Calculated properties

Crystal  Case  Method  Remark  Isotropic ⁶⁹Ga hyperfine coupling [MHz]  Principal ⁶⁹Ga hyperfine value (smallest in size) [MHz]  Principal ⁶⁹Ga hyperfine value (middle in size) [MHz]  Principal ⁶⁹Ga hyperfine value (largest in size) [MHz]
Ga2O3 (amorphous)  Ga atom (neighbours O at 1.80, 1.86 and 1.89 Å; nearest metal Ga at 2.95 Å; 1.78 Å from the defect) with the most spin in its sphere at an O vacancy (charge +1; the missing O was bonded to 3 Ga; nearest metals Ga at 1.8 Å, Ga at 1.8 Å, Ga at 2.8 Å, Ga at 3.1 Å and Ga at 3.6 Å)  r²SCAN  not checked against measurements; a learned potential made the glass; this method's Ga and In couplings were 30 to 70% too small in two measured radicals; the isotropic part lacks core polarization; this form is never the stable one in HSE06  1851  1784  1787  1982
amorphous Ga-Zn oxide (Ga:Zn = 5:1)  Ga atom (neighbours O at 1.79, 1.79 and 1.83 Å; nearest metal Ga at 2.73 Å; 1.98 Å from the defect) at an O vacancy holding one H (charge 0; as H on metal; the missing O was bonded to 2 Ga and 1 Zn; nearest metals Ga at 1.8 Å, Ga at 2.0 Å, Zn at 2.4 Å, Ga at 3.1 Å and Ga at 3.1 Å)  r²SCAN  not checked against measurements; a learned potential made the glass; this method's Ga and In couplings were 30 to 70% too small in two measured radicals; the isotropic part lacks core polarization; this form is never the stable one in HSE06  515  456  459  630
amorphous InGaZnO4 of low density (5.24 g/cm³)  Ga atom (neighbours O at 1.82, 1.85 and 1.86 Å; nearest metal Zn at 3.05 Å; 3.14 Å from the defect) with the most spin in its sphere at an O vacancy (charge +1; the missing O was bonded to 2 In and 1 Ga; nearest metals In at 2.4 Å, In at 2.5 Å, Ga at 3.1 Å, Ga at 3.1 Å and In at 3.5 Å)  LAK on r²SCAN geometries  not checked against measurements; a learned potential made the glass; the isotropic part lacks core polarization; this form is never the stable one in HSE06  1949  1877  1880  2090
amorphous In-Ga-Zn oxide (In:Ga:Zn = 1:3:2)  Ga atom (neighbours O at 1.82, 1.92 and 1.96 Å; nearest metal Zn at 3.07 Å; 1.81 Å from the defect) with the most spin in its sphere at an O vacancy holding one H (charge 0; as H on metal; the missing O was bonded to 1 In, 1 Ga and 1 Zn; nearest metals Zn at 1.8 Å, Ga at 1.8 Å, In at 2.5 Å, Ga at 3.1 Å and Zn at 3.2 Å)  HSE06 on r²SCAN geometries  not checked against measurements; a learned potential made the glass; this method's Ga and In couplings were 30 to 70% too small in two measured radicals; the isotropic part lacks core polarization; this form is never the stable one in HSE06  2872  2798  2799  3018
non-crystalline In-Ga oxide of metal composition In:Ga = 1:5  Ga atom (neighbours O at 1.83, 1.84 and 1.89 Å; nearest metal Ga at 2.82 Å; 3.1 Å from the defect) with the most spin in its sphere at an O vacancy holding one H (charge 0; as H on metal; the missing O was bonded to 3 Ga; nearest metals Ga at 1.8 Å, Ga at 2.0 Å, Ga at 2.7 Å, Ga at 3.1 Å and Ga at 3.4 Å)  HSE06 on r²SCAN geometries  not checked against measurements; a learned potential made the glass; this method's Ga and In couplings were 30 to 70% too small in two measured radicals; the isotropic part lacks core polarization; this form is never the stable one in HSE06  2864  2787  2791  3014